Computed values

Q: What does PBEsol give for tetragonal N₂ScZr in No. 123?
A: The computed band gap Eg is 0.00 eV.

Q: What does PBEsol give for rhombohedral AgAl₂CuO₄ in No. 166 (1 + 1 superlattice) (remark: doubtful: two programs disagree under PBEsol)?
A: The computed band gap Eg is 1.13 eV.